Computed values

With HSE03, we obtain for Zr2TiVN4(11-20) surface (R3m, #160) (film thickness 6.2 Å) a density of states within about 0.2 eV of the Fermi energy of 0.386 states/eV per atom.
Calculations on a (100) thin film of BaCaZn (film thickness ~14 Å, plane indexed on the ordered lattice, Cd replacing the outermost Ca atoms) with LDA yield a density of states within about 0.2 eV of the Fermi energy of 0.898 states/eV per atom.
Calculations on La5RuSn2(010) surface (Pbam, #55) (film thickness 6.2 Å) with r²SCAN yield a density of states within about 0.2 eV of the Fermi energy of 0.880 states/eV per atom.
With LDA, we obtain for Ag4ZnIn2 (C2/m, #12) a density of states within about 0.2 eV of the Fermi energy of 0.307 states/eV per atom.
With r²SCAN, we obtain for the (100) surface of BaRhGe3 (I4mm) (6.8 Å film) a density of states within about 0.2 eV of the Fermi energy of 0.487 states/eV per atom.
With r²SCAN, we obtain for a (010) thin film of Ru2Si (with a thickness of about 8 Å) a density of states within about 0.2 eV of the Fermi energy of 0.682 states/eV per atom.
With HSE12, we obtain for a (100) film of Pd2Au2Bi (about 14 Å thick (on the ordered crystal's own axes), with Pt for the outermost Au) (remark: doubtful: the cells may differ in a second way, such as a distortion that only some of them made, so their differences needn't come from the stated change) a density of states within about 0.2 eV of the Fermi energy of 0.340 states/eV per atom.
Calculations on TiVO4(001) surface (Pmma, #51) (film thickness 9.4 Å) with r2SCAN+rVV10 yield a density of states within about 0.2 eV of the Fermi energy of 0.308 states/eV per atom, a spin polarization near EF of 100 % and a largest local magnetic moment (spin contribution) of 0.921 μ_B.
Calculations on Ti2PBi (P6_3/mmc, #194) with r²SCAN yield a density of states within about 0.2 eV of the Fermi energy of 0.384 states/eV per atom.
Calculations on TaMo(010) surface (C2/m, #12) (film thickness 4.5 Å) with HISS+SOC yield a density of states within about 0.2 eV of the Fermi energy of 0.845 states/eV per atom.
Calculations on In2AlSb3(010) surface (Pmmn, #59) (film thickness 11.7 Å) with WC (remark: doubtful) yield a density of states within about 0.2 eV of the Fermi energy of 0.331 states/eV per atom.
With HSEsol, we obtain for Pd6Ag5Bi(010) surface (Cmmm, #65) (film thickness 18.7 Å) a density of states within about 0.2 eV of the Fermi energy of 0.243 states/eV per atom.